Simulation summary

According to phonons at Γ and the response to a field (r²SCAN+rVV10), ordered GeSe0.75S0.25 [R3m] (temperature: 600, bands: hse06, carriers: holes, doping: 19) has a static dielectric constant used in AMSET of 25.3 and an effective polar-optical-phonon (POP) energy of 30 meV.
At the phonons at Γ and the response to a field (r²SCAN+rVV10) level, GeSiBr [P63/mmc] (temperature: 300, bands: hse06, carriers: electrons, doping: 19) shows a static dielectric constant used in AMSET of 7.8 and an effective polar-optical-phonon (POP) energy of 15 meV.
According to phonons at Γ and the response to a field (r²SCAN), KSnSb [R3m] (temperature: 600, bands: hse06, carriers: electrons, doping: 19) has a static dielectric constant used in AMSET of 11.8 and an effective polar-optical-phonon (POP) energy of 16 meV.
According to phonons at Γ and the response to a field (r²SCAN), LiTlPbO4 [Imma] has a static dielectric constant used in AMSET of 12.0 and an effective polar-optical-phonon (POP) energy of 57 meV.
At the phonons at Γ and the response to a field (r²SCAN) level, ordered Cu2Cd0.5Zn0.5O4 [P2/c] shows a static dielectric constant used in AMSET of 19.4 and an effective polar-optical-phonon (POP) energy of 23 meV.
According to phonons at Γ and the response to a field (r²SCAN+rVV10), BaAc3Co3NiC8 [P41] (temperature: 600, bands: hse06, carriers: electrons, doping: 19) has a static dielectric constant used in AMSET of 31.5 and an effective polar-optical-phonon (POP) energy of 25 meV.
At the phonons at Γ and the response to a field (r²SCAN) level, Ba2CeCd2As4 [R-3m] (temperature: 600, bands: hse06, carriers: holes, doping: 19) shows a static dielectric constant used in AMSET of 24.2 and an effective polar-optical-phonon (POP) energy of 22 meV.